Calculated properties

r2SCAN+rVV10 run on MgHg4S5 (space group I-4m2) finished: upper limit of the phonon spectrum = 369 cm⁻¹, frequency of the uppermost LO branch as q → 0 = 368 cm⁻¹
r2SCAN+rVV10 run on AlGeSe3 (space group P-31m, #162) finished: upper limit of the phonon spectrum = 355 cm⁻¹, frequency of the uppermost LO branch as q → 0 = 354 cm⁻¹, ⟨ωph⟩ = 180 cm⁻¹, Debye temperature θD from the average phonon frequency = 345 K, largest gap in the vibrational density of states (VDOS) = 35 cm⁻¹, vibrational energy at 0 K = 33.5 meV per atom
r²SCAN run on FeSbSe (space group P2_1/c, #14) finished: upper limit of the phonon spectrum = 348 cm⁻¹, frequency of the uppermost LO branch as q → 0 = 348 cm⁻¹, ⟨ωph⟩ = 201 cm⁻¹, Debye temperature θD from the average phonon frequency = 385 K, largest gap in the vibrational density of states (VDOS) = 7 cm⁻¹, vibrational energy at 0 K = 37.3 meV per atom
r²SCAN run on La2Mo3O12 (space group C2/c, #15) finished: upper limit of the phonon spectrum = 952 cm⁻¹, frequency of the uppermost LO branch as q → 0 = 952 cm⁻¹, ⟨ωph⟩ = 367 cm⁻¹, Debye temperature θD from the average phonon frequency = 703 K, largest gap in the vibrational density of states (VDOS) = 291 cm⁻¹, vibrational energy at 0 K = 68.2 meV per atom
r²SCAN run on SrMnSbF (space group P4/nmm, #129) finished: upper limit of the phonon spectrum = 341 cm⁻¹, frequency of the uppermost LO branch as q → 0 = 336 cm⁻¹, ⟨ωph⟩ = 156 cm⁻¹, Debye temperature θD from the average phonon frequency = 298 K, largest gap in the vibrational density of states (VDOS) = 0 cm⁻¹, vibrational energy at 0 K = 28.9 meV per atom
r²SCAN run on alpha-Sr2Cu(BO3)2 finished: upper limit of the phonon spectrum = 1383 cm⁻¹, frequency of the uppermost LO branch as q → 0 = 1383 cm⁻¹, ⟨ωph⟩ = 466 cm⁻¹, Debye temperature θD from the average phonon frequency = 895 K, largest gap in the vibrational density of states (VDOS) = 238 cm⁻¹, vibrational energy at 0 K = 86.7 meV per atom
r²SCAN run on AgZnRhF6 (space group P-31c) finished: upper limit of the phonon spectrum = 551 cm⁻¹, ⟨ωph⟩ = 262 cm⁻¹, Debye temperature θD from the average phonon frequency = 503 K, largest gap in the vibrational density of states (VDOS) = 63 cm⁻¹, vibrational energy at 0 K = 48.7 meV per atom, heat capacity per unit mass at constant volume and 298 K = 0.490 J/(g K)
r2SCAN+rVV10 run on C7H10O5 (space group P1, #1) finished: upper limit of the phonon spectrum = 3275 cm⁻¹, frequency of the uppermost LO branch as q → 0 = 3272 cm⁻¹, ⟨ωph⟩ = 1184 cm⁻¹, Debye temperature θD from the average phonon frequency = 2272 K, largest gap in the vibrational density of states (VDOS) = 1078 cm⁻¹, vibrational energy at 0 K = 220.2 meV per atom
r2SCAN+rVV10 run on Ag2HgSiTe3Se (space group Cm, #8) finished: upper limit of the phonon spectrum = 426 cm⁻¹, frequency of the uppermost LO branch as q → 0 = 421 cm⁻¹, ⟨ωph⟩ = 125 cm⁻¹, Debye temperature θD from the average phonon frequency = 240 K, largest gap in the vibrational density of states (VDOS) = 141 cm⁻¹, vibrational energy at 0 K = 23.3 meV per atom
r2SCAN+U run on MnAl2O4 spinel finished: upper limit of the phonon spectrum = 798 cm⁻¹, frequency of the uppermost LO branch as q → 0 = 795 cm⁻¹, ⟨ωph⟩ = 439 cm⁻¹, Debye temperature θD from the average phonon frequency = 841 K, largest gap in the vibrational density of states (VDOS) = 0 cm⁻¹, vibrational energy at 0 K = 81.6 meV per atom
r²SCAN run on Ba2BN2Cl (space group I4_132, #214) finished: upper limit of the phonon spectrum = 1745 cm⁻¹, frequency of the uppermost LO branch as q → 0 = 1745 cm⁻¹
r2SCAN+rVV10 run on Cu2CdSnTe2S2 (space group Fmm2, #42) (remark: may be too low, without LO-TO splitting) finished: upper limit of the phonon spectrum = 309 cm⁻¹
r²SCAN run on MnPF (space group P-1) (remark: may be too low, without LO-TO splitting) finished: upper limit of the phonon spectrum = 439 cm⁻¹
r2SCAN+rVV10 run on Ca3PCl3 (space group Pm-3m) finished: upper limit of the phonon spectrum = 351 cm⁻¹, frequency of the uppermost LO branch as q → 0 = 351 cm⁻¹, ⟨ωph⟩ = 174 cm⁻¹, Debye temperature θD from the average phonon frequency = 333 K, largest gap in the vibrational density of states (VDOS) = 0 cm⁻¹, vibrational energy at 0 K = 32.3 meV per atom
r2SCAN+rVV10 run on Bi2GeTe4 (space group R-3m, #166) finished: upper limit of the phonon spectrum = 155 cm⁻¹, frequency of the uppermost LO branch as q → 0 = 155 cm⁻¹, ⟨ωph⟩ = 84 cm⁻¹, Debye temperature θD from the average phonon frequency = 162 K, largest gap in the vibrational density of states (VDOS) = 0 cm⁻¹, vibrational energy at 0 K = 15.7 meV per atom
r²SCAN run on Zn3InAlO6 (space group R3m, #160) finished: upper limit of the phonon spectrum = 743 cm⁻¹, frequency of the uppermost LO branch as q → 0 = 743 cm⁻¹, ⟨ωph⟩ = 358 cm⁻¹, Debye temperature θD from the average phonon frequency = 688 K, largest gap in the vibrational density of states (VDOS) = 0 cm⁻¹, vibrational energy at 0 K = 66.7 meV per atom
r²SCAN run on Hf6Pd7Al16 (space group Fm-3m, #225) finished: upper limit of the phonon spectrum = 395 cm⁻¹, ⟨ωph⟩ = 215 cm⁻¹, Debye temperature θD from the average phonon frequency = 413 K, largest gap in the vibrational density of states (VDOS) = 19 cm⁻¹, vibrational energy at 0 K = 40.0 meV per atom, heat capacity per unit mass at constant volume and 298 K = 0.290 J/(g K)
r²SCAN run on SrZnF5 (space group C2/c, #15) (remark: has imaginary modes; may be too low, without LO-TO splitting) finished: upper limit of the phonon spectrum = 592 cm⁻¹
r²SCAN run on Cu2Cr3HfSe8 (space group R-3m, #166) finished: upper limit of the phonon spectrum = 273 cm⁻¹, ⟨ωph⟩ = 162 cm⁻¹, Debye temperature θD from the average phonon frequency = 311 K, largest gap in the vibrational density of states (VDOS) = 0 cm⁻¹, vibrational energy at 0 K = 30.1 meV per atom, heat capacity per unit mass at constant volume and 298 K = 0.301 J/(g K)
r2SCAN+rVV10 run on Mg3BiSb (space group P3m1, #156) finished: upper limit of the phonon spectrum = 294 cm⁻¹, frequency of the uppermost LO branch as q → 0 = 250 cm⁻¹, ⟨ωph⟩ = 146 cm⁻¹, Debye temperature θD from the average phonon frequency = 280 K, largest gap in the vibrational density of states (VDOS) = 0 cm⁻¹, vibrational energy at 0 K = 27.1 meV per atom
r2SCAN+rVV10 run on BaCa2P2 (space group P-3m1, #164) finished: upper limit of the phonon spectrum = 324 cm⁻¹, frequency of the uppermost LO branch as q → 0 = 324 cm⁻¹, ⟨ωph⟩ = 170 cm⁻¹, Debye temperature θD from the average phonon frequency = 326 K, largest gap in the vibrational density of states (VDOS) = 8 cm⁻¹, vibrational energy at 0 K = 31.6 meV per atom
r²SCAN run on NbO2 (space group C2, #5) (remark: may be too low, without LO-TO splitting) finished: upper limit of the phonon spectrum = 834 cm⁻¹
r2SCAN+rVV10 run on hexagonal CsMgPO4·6H2O (remark: has imaginary modes) finished: upper limit of the phonon spectrum = 3389 cm⁻¹
r2SCAN+U+rVV10 run on Cs3MnI5 (space group I4/mcm, #140) finished: upper limit of the phonon spectrum = 212 cm⁻¹, frequency of the uppermost LO branch as q → 0 = 212 cm⁻¹, ⟨ωph⟩ = 68 cm⁻¹, Debye temperature θD from the average phonon frequency = 130 K, largest gap in the vibrational density of states (VDOS) = 66 cm⁻¹, vibrational energy at 0 K = 12.7 meV per atom
r²SCAN run on AgBi3S5 (space group C2/m) finished: upper limit of the phonon spectrum = 309 cm⁻¹, frequency of the uppermost LO branch as q → 0 = 309 cm⁻¹, ⟨ωph⟩ = 140 cm⁻¹, Debye temperature θD from the average phonon frequency = 269 K, largest gap in the vibrational density of states (VDOS) = 0 cm⁻¹, vibrational energy at 0 K = 26.1 meV per atom
r²SCAN run on ZnAl4As4Se (space group R3m, #160) finished: upper limit of the phonon spectrum = 397 cm⁻¹, frequency of the uppermost LO branch as q → 0 = 397 cm⁻¹, ⟨ωph⟩ = 223 cm⁻¹, Debye temperature θD from the average phonon frequency = 427 K, largest gap in the vibrational density of states (VDOS) = 68 cm⁻¹, vibrational energy at 0 K = 41.4 meV per atom
r2SCAN+U run on KCr(SO4)2 (space group P-3, #147) finished: upper limit of the phonon spectrum = 1284 cm⁻¹, ⟨ωph⟩ = 497 cm⁻¹, Debye temperature θD from the average phonon frequency = 953 K, largest gap in the vibrational density of states (VDOS) = 333 cm⁻¹, vibrational energy at 0 K = 92.4 meV per atom, heat capacity per unit mass at constant volume and 298 K = 0.685 J/(g K)
r²SCAN run on paraelectric Sn2P2S6 finished: upper limit of the phonon spectrum = 594 cm⁻¹, frequency of the uppermost LO branch as q → 0 = 593 cm⁻¹, ⟨ωph⟩ = 232 cm⁻¹, Debye temperature θD from the average phonon frequency = 446 K, largest gap in the vibrational density of states (VDOS) = 98 cm⁻¹, vibrational energy at 0 K = 43.2 meV per atom
r²SCAN run on PbHoCuSe3 (space group Pnma, #62) finished: upper limit of the phonon spectrum = 202 cm⁻¹, ⟨ωph⟩ = 110 cm⁻¹, Debye temperature θD from the average phonon frequency = 211 K, largest gap in the vibrational density of states (VDOS) = 0 cm⁻¹, vibrational energy at 0 K = 20.5 meV per atom, heat capacity per unit mass at constant volume and 298 K = 0.216 J/(g K)
r2SCAN+U run on MnUO4 (space group Imma, #74) finished: upper limit of the phonon spectrum = 754 cm⁻¹, frequency of the uppermost LO branch as q → 0 = 754 cm⁻¹, ⟨ωph⟩ = 307 cm⁻¹, Debye temperature θD from the average phonon frequency = 590 K, largest gap in the vibrational density of states (VDOS) = 0 cm⁻¹, vibrational energy at 0 K = 57.2 meV per atom
r²SCAN run on MnV3S8 (space group P6_3mc, #186) (remark: may be too low, without LO-TO splitting) finished: upper limit of the phonon spectrum = 424 cm⁻¹
r²SCAN run on NiMnSe2 (space group P-3m1, #164) finished: upper limit of the phonon spectrum = 232 cm⁻¹, frequency of the uppermost LO branch as q → 0 = 232 cm⁻¹, ⟨ωph⟩ = 144 cm⁻¹, Debye temperature θD from the average phonon frequency = 277 K, largest gap in the vibrational density of states (VDOS) = 0 cm⁻¹, vibrational energy at 0 K = 26.8 meV per atom